Simulation summary

- (3 OH + H2O)/AlN(0001) with one adsorbate atop every surface Al, band of the O-H stretch of weakly hydrogen-bonded OH bonded to Al (the lower in wavenumber of 2 such; 6 modes per cell), 1.0 nm² cell: r²SCAN+rVV10 (remark: the slab has an unscreened polarization field; noisy force constants; rough for a hydrogen-bonded group) anharmonic wavenumber (Morse estimate) 3521 cm-1
- A-lanthana, substitutional C on the O site (C_O), net spin 0 μB at charge +6 and 1 μB at charge +5, in a metastable form at charge +5: DD-r²SCAN + one-dimensional multiphonon theory with HSE06 coupling (remark: it has rearranged away from the named sites; one charge is never the lowest (negative U); an unsure charge correction; one vibration describes it poorly; from an extrapolated curve; other routes probably dominate; such values missed their lab check badly, and real capture can be far faster) direct multiphonon capture cross-section at 300 K (electron capture at charge +6) 3e-20 cm²